Computed values

Compound	Case	Theory	Result
gaseous AlF2	name: aluminium difluoride	ωB97M-V//ωB97X-D3(BJ)	Al 3s contribution to the orbital occupied by the extra electron at the optimized anion geometry 64 %; Al 3p contribution to the orbital occupied by the extra electron at the optimized anion geometry 16 %; F 2p contribution to the orbital occupied by the extra electron at the optimized anion geometry 11 %; residual weight of the relaxed anion's extra-electron orbital after projecting out the occupied free-atom shells 8 %; √⟨r²⟩ of the excess-electron orbital at the anion's equilibrium structure 1.9 Å
gaseous AlBrI	name: bromoiodoaluminium	ωB97M-V//ωB97X-D3(BJ)	Al 3s contribution to the orbital occupied by the extra electron at the optimized anion geometry 45 %; I 5p contribution to the orbital occupied by the extra electron at the optimized anion geometry 21 %; Al 3p contribution to the orbital occupied by the extra electron at the optimized anion geometry 17 %; Br 4p contribution to the orbital occupied by the extra electron at the optimized anion geometry 13 %; √⟨r²⟩ of the excess-electron orbital at the anion's equilibrium structure 2.3 Å
gaseous AlFBr2	name: dibromofluoroaluminium	ωB97M-V//ωB97X-D3(BJ)	Al 3s contribution to the orbital occupied by the extra electron at the optimized anion geometry 39 %; Al 3p contribution to the orbital occupied by the extra electron at the optimized anion geometry 26 %; Br 4p contribution to the orbital occupied by the extra electron at the optimized anion geometry 21 %; residual weight of the relaxed anion's extra-electron orbital after projecting out the occupied free-atom shells 10 %; √⟨r²⟩ of the excess-electron orbital at the anion's equilibrium structure 2.1 Å
gaseous AlCl(NiPr2)	name: chloro(diisopropylamido)aluminium	ωB97M-V//ωB97X-D3(BJ)	Al 3s contribution to the orbital occupied by the extra electron at the optimized anion geometry 48 %; Al 3p contribution to the orbital occupied by the extra electron at the optimized anion geometry 29 %; Cl 3p contribution to the orbital occupied by the extra electron at the optimized anion geometry 10 %; residual weight of the relaxed anion's extra-electron orbital after projecting out the occupied free-atom shells 4 %; √⟨r²⟩ of the excess-electron orbital at the anion's equilibrium structure 2.0 Å